| formula | space group | system | theory | remark | result |
|---|---|---|---|---|---|
| BiSbSeTe<sub>2</sub> | C2/m | 2D form, 1-layer | PBE+D3 | - | harmonic mean of the directional hole effective masses 0.731 m₀ |
| TaSbO<sub>5</sub> | Cc | - | GGA-PBE | doubtful | harmonic mean of the directional hole effective masses 3.457 m₀ |
| ordered Hf<sub>0.5</sub>Ti<sub>0.5</sub>O<sub>2</sub> | I4<sub>1</sub>md | - | GLLB-SC | - | harmonic mean of the directional hole effective masses 2.374 m₀ |
| HfZrS4 | C2/m | - | PBE+D3(BJ) | - | harmonic mean of the directional hole effective masses 0.640 m₀ |
| BNbS<sub>4</sub> | I4<sub>1</sub>/amd | - | GGA-PBEsol | - | harmonic mean of the directional hole effective masses 0.931 m₀ |
| ordered Hf<sub>0.25</sub>Zr<sub>0.5</sub>Ti<sub>0.25</sub>O<sub>2</sub> | Amm2 | - | GGA-PBEsol | doubtful | harmonic mean of the directional hole effective masses 1.636 m₀ |
| ZnSnO<sub>3</sub> | C2/m | - | r²SCAN | doubtful | harmonic mean of the directional hole effective masses 6.177 m₀ |
| ZnInGaTe<sub>4</sub> | I-4 | - | GGA-PBEsol | - | harmonic mean of the directional hole effective masses 0.175 m₀; VRH shear modulus G 18.67 GPa; VRH Young's modulus 47.04 GPa; elastic constant C<sub>11</sub> 50.68 GPa; elastic constant C<sub>12</sub> 29.43 GPa; elastic constant C<sub>13</sub> 22.32 GPa |
| Al<sub>4</sub>GeO<sub>8</sub> | C2/m | - | GGA-PBE | - | harmonic mean of the directional hole effective masses 4.168 m₀ |
| Al<sub>3</sub>GaNAs<sub>3</sub> | Cm | - | rev-vdW-DF2 | - | harmonic mean of the directional hole effective masses 0.216 m₀ |
| SnPtS<sub>2</sub>Se<sub>2</sub> | P2/m | 2D form, 2-layer | PBE+D3(BJ) | doubtful | harmonic mean of the directional hole effective masses 0.662 m₀ |
| LaLuAl<sub>2</sub>O<sub>6</sub> | Imm2 | - | LAK | doubtful | harmonic mean of the directional hole effective masses 1.036 m₀ |